Q: What does HSE06 on r²SCAN geometries give for an O atom (bonded to 2 In and 1 Ga; 3.00 Å from the defect) at an O vacancy holding one H (charge +1; as H on metal; the missing O was bonded to 1 In and 2 Ga; nearest metals Ga at 1.5 Å, Ga at 2.0 Å, In at 2.5 Å, In at 3.2 Å and Ga at 3.6 Å) in non-crystalline InGaZnO4 formed by cooling at 3 kelvin per picosecond (remark: such values missed their lab check; a learned potential made the glass; includes a lasting rearrangement of the glass)?
A: The quadrupole coupling C_Q of ¹⁷O is 5.46 MHz.